| Compound | Space group | Functional | Remark | Calculated band gap [eV] | measured |
|---|---|---|---|---|---|
| CsAlBi4 | Pnma | HSE | without spin-orbit coupling | 0.41 | - |
| orthorhombic Sr<sub>2</sub>Nb<sub>2</sub>O<sub>7</sub> | Ima2, #46 | DD-r²SCANH with spin-orbit coupling | - | 4.93 | Sr2Nb2O7 (layered perovskite, Cmc21): band gap 3.9 eV |
| WC-type MoN | P-6m2 | r²SCAN+rVV10 | - | 0.00 | MoN (hexagonal, ordered, P63mc): band gap 0 eV (a metal, no gap) |
| magnesioferrite (MgFe<sub>2</sub>O<sub>4</sub>) | - | r²SCAN+U | - | 1.99 | - |
| tetragonal MnFeSi<sub>4</sub> | P4/mmm, #123 | r²SCAN | - | 0.00 | - |
| orthorhombic LiSr<sub>2</sub>UO<sub>4</sub>N | Cmme, #67 | r²SCAN+U | - | 1.91 | - |
| Cs2Bi3Sb | R-3m | r²SCAN | - | 0.00 | - |
| triclinic Na<sub>4</sub>SnP<sub>6</sub>O<sub>18</sub> | P1, #1 | HSE | - | 5.62 | - |
| hexagonal TlBi | P6<sub>3</sub>/mmc, #194 | r²SCAN+rVV10 | - | 0.00 | - |
| tetragonal KAcS<sub>2</sub> | P4/mmm, #123 | HSE | - | 1.33 | - |
| tetragonal ZnBeGe<sub>2</sub>N<sub>4</sub> | I-4, #82 | HSE | - | 3.83 | - |
| hexagonal LiSm<sub>3</sub>SiS<sub>7</sub> | P6<sub>3</sub>, #173 | HSE | 4f levels left out | 2.82 | - |
| body-centered cubic SF<sub>6</sub> | - | HSE | - | 8.58 | - |
| cubic AuBe<sub>2</sub> | Fd-3m, #227 | r²SCAN | - | 0.00 | - |
| cubic KSrGeNbO<sub>6</sub> | F-43m, #216 | r²SCAN | - | 3.46 | - |
| trigonal Na<sub>3</sub>C<sub>4</sub>S | P3m1, #156 | r²SCAN+rVV10 | - | 0.00 | - |
| hexagonal LiGa<sub>3</sub>SnP<sub>4</sub> | P6<sub>3</sub>mc, #186 | HSE | - | 1.77 | - |
| GaAl4N5 | R3m | HSE | - | 4.66 | - |
| orthorhombic TiNbN<sub>4</sub> | Cmcm, #63 | r²SCAN | - | 0.00 | - |
| tetragonal CaHfNi<sub>2</sub>BiSb | P-4m2, #115 | HSE | - | 0.36 | - |
| Bi3S4Cl | P21/m | an optimally tuned hybrid with spin-orbit coupling | - | 1.75 | - |
| LaBiO4 | C2/c | HSE | - | 2.68 | - |
| AgGaSnSiP4 | I-4 | r²SCAN | - | 0.79 | - |
| tetragonal Ca<sub>3</sub>Al<sub>2</sub>TiSn<sub>2</sub>O<sub>12</sub> | I4<sub>1</sub>/acd, #142 | HSE | - | 5.50 | - |